Compound	Symmetry	System	Method	Remark	Result
LiCuTi4S8	F-43m	+2% uniaxial strain along [111]	PBE	-	cell volume per atom 18 Å^3/atom
Ga$_2$AlAs$_3$	Imm2	ε_[010] = -0.8%, uniaxial	PBE	doubtful	average electronic part of the relative permittivity 13.17; n$_∞$ (orientational average) 3.630
WVC$_2$	Pmm2	-	r2SCAN	-	ΔH$_f$ -0.2 eV/atom
ordered InP$_{0.5}$Sb$_{0.5}$	R3m	-	LDA	-	electronic DOS in a window of about ±0.2 eV centered on the Fermi energy 0.058 states/eV per atom
La4NiO7	C2/m	-	PBE+U	-	a-axis lattice constant 13.46 angstrom; cell length b 4.043 angstrom; unit-cell parameter c 9.420 angstrom; lattice angle β of the conventional cell 133.5 degrees
ZnNiSi$_2$O$_6$	C2/c	-	PET-OMat-S (machine-learned potential)	-	Voigt–Reuss–Hill shear modulus 55.78 GPa; VRH Young's modulus 138.8 GPa; Poisson's ratio (Hill) 0.244; longitudinal wave velocity of the polycrystalline aggregate 6.361 km s⁻¹; speed of sound (shear waves, polycrystal) 3.699 km s⁻¹; Debye temperature from elastic constants 545.3 K
Sc$_2$InAlN$_4$	Cm	5 GPa	PBE	-	maximum first-shell bond length around nitrogen 2.341 angstrom; dilatation ΔV/V -2.431 %
WTiSi$_2$	Pmc2$_1$	-	LAK	-	electronic DOS in a window of about ±0.2 eV centered on the Fermi energy 0.654 states/eV per atom
ordered W$_{0.25}$Mo$_{0.75}$S$_2$	P-6m2	(0001)-plane biaxial strain: -1%	PBE+D3(BJ)	-	a-axis lattice constant 3.119 angstrom; unit-cell parameter c 24.29 angstrom; density ρ 5.909 g/cc; average nearest-neighbour interatomic distance 2.395 angstrom; minimum first-shell coordination distance d$_{min}$ of Mo 2.393 angstrom; maximum first-shell bond length around molybdenum 2.393 angstrom
ScBiFe$_2$O$_6$	R3	antiferromagnetic order between adjacent (0001) planes	LDA	-	cell volume per atom 11 Å^3/atom
ordered Ge$_{0.5}$Sn$_{0.5}$C	P-6m2	-	r2SCAN	doubtful: it includes the strain energy of another functional's geometry	ΔH$_f$ 1.2 eV/atom
Cd8Se5Te3	P3m1	-2% biaxial strain in the (0001) plane	PBEsol	-	cell volume per atom 30 Å^3/atom
MgCdSe2	P4mm	-	rev-vdW-DF2	-	electronic DOS in a window of about ±0.2 eV centered on the Fermi energy 0.145 states/eV per atom
ordered Mg$_{0.75}$Hg$_{0.25}$O	P2/m	-	r2SCAN	-	bulk modulus B 152 GPa
ordered MoTe$_{1.5}$S$_{0.5}$	-	nanosheet, under an in-plane biaxial strain of +4.8%	HSE06@PBE	doubtful	electron affinity χ 4.0 eV
barium triselenide (BaSe$_3$)	P-42$_1$m	(001)-plane biaxial strain: +1.5%	PBEsol	-	strain energy E$_s$ 2.729 meV atom⁻¹; mean in-plane normal stress in the tension-positive convention 1.097 GPa